First-principles data

Task: estimate the r2SCAN on HSE06 geometries result for calcium substituting for gallium in beta-Ga2O3 (charge 0, spin 1/2, on the Ga site with 6 O at a mean 2.00 Å, about C1 symmetry, nucleus: Ca with 6 O at 2.14 to 2.32 Å, part of the defect, 2.32 Å from the atom with the most spin) (remark: the isotropic part lacks core polarization).
Answer: ⁴³Ca Fermi-contact hyperfine constant 2.65 MHz and anisotropic ⁴³Ca hyperfine constant b (A∥ = a + 2b) -0.30 MHz

Task: estimate the HSE result for a nitrogen–calcium defect pair (N_O–Ca_Hf) in monoclinic HfO2 [P2_1/c] (charge +2, spin 1/2, on the O site with 3 Hf at a mean 2.08 Å, about C1 symmetry, nucleus: Ca with 6 O at 2.11 to 2.32 Å and 1 N at 2.49 Å, part of the defect, 2.49 Å from the atom with the most spin) (remark: the isotropic part lacks core polarization).
Answer: ⁴³Ca Fermi-contact hyperfine constant -1.31 MHz and anisotropic ⁴³Ca hyperfine constant b (A∥ = a + 2b) -0.32 MHz

Task: estimate the PBEsol on HSE06 geometries result for a scandium–calcium defect pair (Sc_Ga–Ca_Ga) in wurtzite GaN [P6_3mc] (charge 0, spin 1/2, about C1 symmetry, nucleus: Ca with 4 N at 2.19 to 2.25 Å, part of the defect, 2.25 Å from the atom with the most spin) (remark: the isotropic part lacks core polarization).
Answer: ⁴³Ca Fermi-contact hyperfine constant 3.81 MHz and anisotropic ⁴³Ca hyperfine constant b (A∥ = a + 2b) -5.04 MHz

Q: What does DD-PBE0 on HSE06 geometries give for a calcium–calcium defect pair (Ca_Al–Ca_Al) in 2H-AlN (charge 0, spin 1, about C1 symmetry, nucleus: Ca with 4 N at 2.18 to 2.25 Å, part of the defect, 2.21 Å from the atom with the most spin) (remark: the isotropic part lacks core polarization)?
A: The ⁴³Ca Fermi-contact hyperfine constant is -8.36 MHz and the anisotropic ⁴³Ca hyperfine constant b (A∥ = a + 2b) is -4.07 MHz.